DFT results

At the GGA-PBEsol level, rutile TiO2 with 2 Al for Ti and 1 O vacancy in 16 formula units (lowest arrangement found, (100) film at +1% biaxial strain, space group P1, the ideal rutile cell's axes) (remark: the same calculation in PBEsol on the r2SCAN+rVV10 structure missed its lab check; the rutile cell can't hold a distortion that may lower it) shows an ε∞,aa of 6.09, a b-axis optical permittivity of 6.22 and an ε∞ (E ∥ c) of 7.42.
According to LAK on r²SCAN geometries, a Zn atom (bonded to 5 O; 3.52 Å from the defect) at an O vacancy (charge +2; the missing O was bonded to 3 In; nearest metals In at 2.1 Å, In at 2.4 Å, In at 2.5 Å, Ga at 3.1 Å and Zn at 3.5 Å) in amorphous oxide with a metal composition of In:Ga:Zn = 5:1:3 (remark: such values missed their lab check; a learned potential made the glass) has a ⁶⁷Zn quadrupole coupling constant (C_Q) of 20.4 MHz.
At the r2SCAN meta-GGA level, an O atom (bonded to 2 In and 1 Ga; 3.76 Å from the defect) at an O vacancy (charge +2; the missing O was bonded to 2 In, 1 Ga and 1 Zn; nearest metals In at 2.3 Å, Zn at 2.5 Å, In at 3.0 Å, Ga at 3.3 Å and Ga at 3.4 Å) in amorphous InGaZnO4 (cooled at 270 K/ps) (remark: such values missed their lab check; a learned potential made the glass; includes a lasting rearrangement of the glass) shows an electric quadrupole coupling constant C_Q of the O-17 nucleus of 5.11 MHz and an EFG asymmetry parameter η of 0.23.
According to r²SCAN+rVV10, a vacuum-separated Hf0.5Zr0.5O2 (010) slab containing 6 cation planes and constructed from the antipolar orthorhombic structure (space group Pbca) (indices based on a 10.0 × 5.2 × 5.1 Å unit cell, layered Hf/Zr ordering, 2 adsorbed H2O per face, 51 Å² surface cell) (remark: not checked against measurements; sensitive to the arrangement of H; the k-mesh can miss a band edge) has a depth of the bulk conduction band minimum below the higher of the two surface vacuum levels of 2.87 eV and an electron affinity (EA) based on the bulk conduction band edge, on the side where the vacuum level is lower of 2.61 eV.
According to transition-state theory on rev-vdW-DF2//r²SCAN+rVV10, the reaction [C2F3O2]* + HfCl4 → Cl* + [C2F3O2]HfCl3 at a full inhibitor layer of CF3COOH (bound by CF3COOH + OH* → C2O2F3* + H2O; 3.4 per nm²) on amorphous SiO2 film surface with an areal OH density of 4.1/nm² (at a gas pressure of 10 Pa, in a 1.45 nm² simulation cell) (remark: not checked against measurements; an unconfirmed saddle; one patch of a glass that a learned potential made; the slab has a lower form; with estimated vibrations) has a base-10 logarithm of the unimolecular rate constant from the adsorbed state in s⁻¹ at 250 °C of 1.0.
According to B2GP-PLYP-D3(BJ)//ωB97X-D3(BJ), the process SiH(g) + e⁻ → Si(g) + H⁺(g) + 2e⁻ (remark: not checked against measurements) has a 0 K thermochemical threshold energy of 16.57 eV.
At the CCSD(T)//ωB97X-D3(BJ) level, F⁺ fragment ion production via e⁻ + C2F3 → CF2C + F⁺ + 2e⁻ in the gas phase (parent molecule: trifluorovinyl radical) (remark: not checked against measurements) shows a 0 K thermochemical threshold energy of 21.70 eV.
According to r²SCAN+rVV10, layered hexagonal (held flat) Ga0.75Sc0.25N with La on 16.7% of the cation sites (stress-free, one quasi-random Ga28Sc12La8N48 cell) has an effective coordination of Ga atoms of 3.6, an average bond length lav of Ga of 1.988 angstrom, an effective coordination of La atoms of 4.5, an average bond length lav of La of 2.371 angstrom, an effective coordination of Sc atoms of 4.4 and an average bond length lav of Sc of 2.134 angstrom.
According to HSE06 hybrid DFT, substitutional sodium on the boron site in zinc-blende boron nitride (q = +1, spin state 2S = 3) (remark: its small supercell probably lowers the symmetry; from a small supercell, whose images affect the defect strongly) has a sodium–nitrogen distance for the 3 closest nitrogen neighbors of 1.90 angstrom, a longitudinal force constant ΦL(Na–N) for the 3 N atoms nearest to Na of 16.2 eV/Å², a distance between Na and its 4th closest N neighbour of 1.90 angstrom and a bond-stretching force constant k between Na and its 4th closest N atom of 14.7 eV/Å².
At the PBE0-D3(BJ)//ωB97X-D3(BJ) level, gaseous WClBr (name: bromochlorotungsten) (remark: not checked against measurements; a ground state's spin is unsure) shows a VIE of 8.18 eV, an adiabatic ionization potential of 7.94 eV and an EA_vert of 1.62 eV.
At the r2SCAN meta-GGA level, a Ga atom (bonded to 5 O; 3.87 Å from the defect) at an O vacancy holding two H (charge 0; as two H on metals; the missing O was bonded to 3 In and 1 Zn; nearest metals Zn at 2.1 Å, In at 2.2 Å, In at 2.3 Å, In at 2.5 Å and Zn at 3.1 Å) in amorphous In-Ga-Zn oxide (In:Ga:Zn = 4:2:3) (remark: such values missed their lab check; a learned potential made the glass) shows a ⁷¹Ga NMR quadrupolar coupling parameter C_Q of 8.6 MHz and an EFG asymmetry parameter η of 0.67.
At the rev-vdW-DF2//r²SCAN+rVV10 level, the reaction MoOCl4 → MoOCl3* + Cl* at a full inhibitor layer of butanethiol (bound by BuSH → C4H9S* + ½ H2; 5.6 per nm²) on TiN (100), bare (1.78 nm² of surface per supercell) (remark: not checked against measurements; other bonds change too; the inhibitors move aside, over an unknown barrier; the reference layer relaxed to a lower form) shows a reaction energy before product desorption, relative to the separated reactants of 0.51 eV.
According to HSE06 hybrid DFT, P on C's site next to P on Si's site in 4H-SiC (P63mc) (in its lowest form at each charge) (remark: the pair may not be bound; not checked against measurements) has a transition level (2+/0) above Ev of 2.46 eV, a rate of change with pressure of ET − EV for the (+2/0) level of 5 meV/GPa and a pressure coefficient of EC − ε(+2/0) of -3 meV/GPa.
According to rev-vdW-DF2, SiClF3/CoSi(100) with mixed Co/Si termination (remark: this method missed its lab check) has an adsorption energy ΔE_ads (exothermic negative) of -0.41 eV and a formation energy relative to HF(g), SiH4(g), HCl(g) and H2(g) of -5.05 eV.
According to HSE06 on r²SCAN+rVV10 geometries, a vacuum-separated ZrO2 (100) slab containing 6 cation planes and constructed from the antipolar orthorhombic structure (space group Pbca) (orientation given in the axes of a 10.1 × 5.3 × 5.1 Å cell, both faces clean) (remark: not checked against measurements; the k-mesh can miss a band edge) has an ionisation energy (mean of both faces) of 8.11 eV, an electron affinity E_vac − EC (avg. of both sides) of 2.95 eV and a calculated bandgap energy (counting any surface states) of 5.17 eV.
At the PBE0-D3(BJ)//ωB97X-D3(BJ) level, the dissociative attachment of a free electron to IrCl4 (gas phase, products IrCl3⁻ and Cl) (remark: not checked against measurements; a ground state's spin is unsure) shows a 0 K thermochemical threshold energy of -0.92 eV.
According to ωB97M-V//ωB97X-D3(BJ), gaseous TiOF⁻ (triplet, anion of: fluorooxotitanium) (remark: the singlet is spin-contaminated, so the true gap may differ much; a ground state's spin is unsure) has a triplet-to-singlet electronic energy change of 0.06 eV.
According to optB88-vdW//rev-vdW-DF2, the (102) surface of Rh2Si (Pnma) (outer planes as cut: Si/Si2/Si/Rh at depths of 0.0/0.2/0.4/0.6 Å, axes: 5.5 × 3.9 × 7.4 Å) (remark: not checked against measurements) has a surface formation energy (at mid-range chemical potentials) of 2.04 J m-2.
At the r²SCAN+rVV10 level, the reaction Al* + 3 F* + 2 PMe3(g) → Al vacancy + AlF3(PMe3)2(g) at a top Al atom (originally bonded to 5 F) on amorphous AlF3 (1.39 nm² cell) (remark: not checked against measurements; one site of one small amorphous model) shows an overall energy of reaction per atom etched of 2.06 eV.
According to r2SCAN meta-GGA, a Zn atom (neighbours O at 1.91, 1.94 and 1.96 Å; nearest metal Zn at 2.82 Å; 1.89 Å from the defect) at an O vacancy (charge +1; the missing O was bonded to 2 In and 2 Zn; nearest metals Zn at 1.8 Å, Zn at 1.9 Å, In at 2.2 Å, In at 2.6 Å and Ga at 3.3 Å) in amorphous oxide with a metal composition of In:Ga:Zn = 2:1:2 (remark: a learned potential made the glass; it may ionize in a larger cell; this form is never the stable one in HSE06) has a s contribution to the local spin moment in the PAW sphere of 0.034 electrons, a p component of the local spin magnetization in the PAW sphere of 0.040 electrons and a d spin density integrated over the atom's PAW sphere of 0.012 electrons.
According to ωB97X-D3(BJ), the protolytic ligand substitution of TiF4(g) with (CH3)2NNH2(g) that produces Ti(CH3N(CH3)NH)F3(g) and releases HF(g) has a length of the reacting Ti–F bond in the first reactant of 1.74 angstrom, a Ti–F Mayer bond order in the first reactant (reacting bond) of 0.98, a q(Ti) (Hirshfeld, reactant 1) of 0.84 e, a H–N bond length (reacting bond, second reactant) of 1.01 angstrom and a Mayer bond index for the H-N bond that reacts in the second reactant of 0.99.
According to r²SCAN+rVV10, EtSH adsorbed on amorphous HfO2 with 6.7 F per nm² (undissociated, 0.84 molecules/nm²) (remark: one small patch, and a learned potential made the glass; the surface is metastable, as it has a lower form) has an adsorbate net charge from Bader analysis of 0.13 e and an E_vac(after adsorption) − E_vac(before adsorption) of -0.67 eV.
At the transition-state theory on r²SCAN+rVV10 level, the etch step (*N)3Si(NH2) + H2O(g) → (*N)3Si(OH) + NH3(g) (H2O replacing NH2) on amorphous Si3N4 substrate covered with NH2 at 4.3 per nm² and NH at 4.3 per nm² (Si site with initial Si-N bond lengths of 1.72, 1.75, 1.77 and 1.77 Å, cleavage of the 1.72 Å bond, 1.16 nm² surface cell) (remark: this method missed its lab check on barriers; its edge-sharing tetrahedra may be unusually reactive; one patch of a glass that a learned potential made; one site of one small amorphous model; the surface is metastable, as it has a lower form) shows a log10 reaction rate (s⁻¹ per free site, from gas, 1 Torr, 250 °C) of -7.3, a log10 reaction rate (s⁻¹ per free site, from gas, 1 Torr, 600 °C) of -3.8, a log10(k/s⁻¹) for barrier crossing from the adsorbed state at 25 °C of -14.5, a log10(k/s⁻¹) for barrier crossing from the adsorbed state at 250 °C of -3.3 and a log10(k/s⁻¹) for barrier crossing from the adsorbed state at 600 °C of 2.7.
According to PBEsol ΔSCF on r²SCAN+rVV10 geometries, a C atom (bonded to H, 2 C and Hf) of intact adsorbed HfCp(NMe2)3 on clean RuAl(110) slab (adsorbed at an areal density of 1.00/nm²) (remark: its lab check passed, but had no case like this; partly dissociated, with a bond stretched by over 18%; at best metastable, as a reacted form is lower) has a C 1s binding energy (referenced to the Fermi level, calibrated to one measured line) of 283.69 eV.